Simulation summary

monoclinic Sr4GeTeI2 in P2/m, monoclinic | PET-OMAD-S (machine-learned potential) | bulk modulus: 22 GPa
hexagonal BaAuSn in P6_3/mmc, hexagonal | HSEsol | bulk modulus: 48 GPa